formula, symmetry, functional, result
HfIrSc2, #63, r²SCAN, colour CIELAB (L*) 77; colour CIELAB (a*) -2; colour CIELAB (b*) 6; colour CIELAB (C*) 6
KNa2O5Pu, #71, r2SCAN+U, formation energy -2.21 eV/atom
Ag2In2S6Si, #9, r²SCAN, elastic constant (C44) 16.9 GPa; elastic constant (C55) 19.6 GPa; elastic constant (C66) 17.1 GPa; elastic constant (C15) -2.8 GPa; elastic constant (C25) 0.9 GPa; elastic constant (C35) -1.5 GPa
Bi2Rh3Te2, #14, r²SCAN, field gradient Vzz (Bi) 35.4 ×10²¹ V/m²; field gradient's asymmetry (Bi) 0.87; quadrupole coupling size (Bi) 361 MHz; highest NQR line (Bi) 56.4 MHz; field gradient Vzz (Te) -8.01 ×10²¹ V/m²; field gradient's asymmetry (Te) 0.91
Mg2NiSn2, #12, r²SCAN, elastic constant (C11) 110 GPa; elastic constant (C12) 38.8 GPa; elastic constant (C13) 51.4 GPa; elastic constant (C22) 87.4 GPa; elastic constant (C23) 49.1 GPa; elastic constant (C33) 61.6 GPa
CrIr5Rh2, #139, r²SCAN, states at the Fermi level per eV per atom of its element (Cr 3d) 0.71; states at the Fermi level per eV per atom of its element (Rh 4d) 1.04; states at the Fermi level per eV per atom of its element (Ir 5d) 0.79
HfNi3, R-3m, r²SCAN, "electrons per atom (filled shells, Hf 5d) 3.2; band centre from the Fermi level (filled shells, Hf 5d) -3.33 eV; electrons per atom (filled shells, Ni 3d) 8.8; band centre from the Fermi level (filled shells, Ni 3d) -2.28 eV"
CoCuO6Te, #7, r2SCAN+U, volume 10.0 Å³/atom
Pd20Sb7, R-3, r²SCAN, elastic constant (C11) 200 GPa; elastic constant (C12) 144 GPa; elastic constant (C13) 119 GPa; elastic constant (C33) 212 GPa; elastic constant (C44) 25.7 GPa; elastic constant (C14) 1.3 GPa
CdCl6CsV, #5, r2SCAN+U+rVV10, mean spins with what they induce (V) 2 μB
C13H14ClN, #4, r2SCAN+rVV10, "electrons per atom (filled shells, Cl 3p) 5.7; band centre from the valence band top (filled shells, Cl 3p) -1.86 eV"
ClCuTe2, #14, r2SCAN+rVV10, "electrons per atom (filled shells, Cu 3d) 9.8; band centre from the valence band top (filled shells, Cu 3d) -1.54 eV; electrons per atom (filled shells, Te 5s) 1.9; band centre from the valence band top (filled shells, Te 5s) -11.44 eV; electrons per atom (filled shells, Te 5p) 4.0; band centre from the valence band top (filled shells, Te 5p) -3.17 eV"
Hf4Pd15Al, P4/mmm, r²SCAN, volume 15.5 Å³/atom
MoN2O8, #14, r2SCAN+rVV10, electron mass (at 6° from c) 5.4 m_e; electron mass (along b) 14 m_e; electron mass (at 6° from the normal to the bc plane) 15 m_e
N6NbTi5, #12, r²SCAN, mean Bader charge (Ti) 1.83 e; mean Bader charge (Nb) 1.87 e; mean Bader charge (N) -1.83 e
C10H18BrNO4S, P21, r2SCAN+rVV10, formation energy -0.37 eV/atom
CrO3W, #14, r2SCAN+U, electron effective mass 3.50 m_e
Fe6Ge6Ti, #191, r²SCAN, plasma frequency 0.76 eV; rms Fermi velocity 1.70 ×10⁵ m/s; resistivity times mean free path 187 ×10⁻¹⁶ Ω m²; lowest plasma frequency 0.69 eV; highest plasma frequency 0.86 eV; resistivity times mean free path along best axis 150 ×10⁻¹⁶ Ω m²
RbS4Se, #2, r2SCAN+rVV10, volume 27.9 Å³/atom
AuCa4In, #15, r²SCAN, states at the Fermi level per eV per atom of its element (Ca 3d) 0.50; states at the Fermi level per eV per atom of its element (Au 5d) 0.033; states at the Fermi level per eV per atom of its element (In 5s) 0.031; states at the Fermi level per eV per atom of its element (In 5p) 0.93
epsilon-FeO(OH), Pmn21, HSE, theoretical least direct gap 3.24 eV
CoHf5Rh4, #123, r²SCAN, volume 17.0 Å³/atom
CaMoO3, #2, r2SCAN+U, elastic constant (C24) 0.9 GPa; elastic constant (C25) -3.4 GPa; elastic constant (C26) -15.4 GPa; elastic constant (C34) -4.9 GPa; elastic constant (C35) 8.4 GPa; elastic constant (C36) 5.2 GPa
TiVCAs, P-6m2, r²SCAN, unscreened plasma energy of free electrons 2.53 eV; least unscreened plasma energy over polarisations 2.42 eV; lowest plasmon 20.82 eV; plasmonic quality −ε1/ε2 at 633 nm 0.09; sunlight absorbed by an opaque piece 44 %; daylight through a 10 nm film 28 %
Ca2O9P2Ti, #9, r²SCAN, electron effective mass 4.40 m_e
La4SeSiTe2, #10, r2SCAN+rVV10, states at Fermi level with spin-orbit coupling 0.44 per eV per atom
CaHf(PO4)2, P-3m1, r²SCAN, "electrons per atom (filled shells, Hf 5d) 1.7; band centre from the valence band top (filled shells, Hf 5d) -4.57 eV; electrons per atom (filled shells, P 3p) 1.0; band centre from the valence band top (filled shells, P 3p) -5.09 eV; electrons per atom (filled shells, O 2p) 5.0; band centre from the valence band top (filled shells, O 2p) -2.82 eV"
corundum-type Co4Nb2O9, -, r2SCAN+U shifted to the HSE06 gap, refractive index at 589 nm (across c) 2.33; refractive index at 589 nm (along c) 2.22
CMgY3, #221, r²SCAN, magnetic moment 0.22 μB/atom
CuMn2O6, P-31m, r2SCAN+U+rVV10, colour CIELAB (L*) 58; colour CIELAB (a*) -2; colour CIELAB (b*) 2; colour CIELAB (C*) 3
Cl8H2NaNp, #2, r2SCAN+rVV10, formation energy -1.50 eV/atom
BiIn2Sn, #99, r2SCAN+rVV10, states at the Fermi level per eV per atom of its element (In 5s) 0.13; states at the Fermi level per eV per atom of its element (In 5p) 0.30; states at the Fermi level per eV per atom of its element (Sn 5s) 0.085; states at the Fermi level per eV per atom of its element (Sn 5p) 0.46; states at the Fermi level per eV per atom of its element (Bi 6s) 0.033; states at the Fermi level per eV per atom of its element (Bi 6p) 0.54